DFT results

single CO₂ molecule on a pristine freestanding hexagonal SiO₂ bilayer, in its well within the opening by r²SCAN+rVV10 -> greatest distance by which a membrane atom is displaced 0.06 Å, total magnetization 0.00 μ_B
one HF molecule on free-standing monolayer h-BN with a four-atom hole (one N and its three neighbours) whose 6 rim atoms are replaced by O, in its physisorption well by r²SCAN+rVV10 -> greatest distance by which a membrane atom is displaced 0.06 Å, total magnetization 0.00 μ_B